compound; system; theory; remark; Ga 1s binding energy shift in the initial-state approximation, relative to the Ga mean in the pristine film [eV]; initial-state gallium 1s core-electron binding energy minus that of the same atom without the defect [eV]
In-Ga-Zn oxide (amorphous, 1:4:1 metal atomic ratio); "Ga atom (bonded to 4 O; 3.47 Å from the defect) at an O vacancy holding one H (charge +1; as H on metal; the missing O was bonded to 3 Ga; nearest metals Ga at 1.8 Å, Ga at 2.0 Å, Ga at 2.5 Å, Ga at 3.4 Å and In at 3.6 Å)"; DFT-r2SCAN; "not checked against measurements; a learned potential made the glass; without the cell's charged background, about 0.2 eV higher per unit of positive charge; with the core hole its sign may differ"; 0.15; 0.09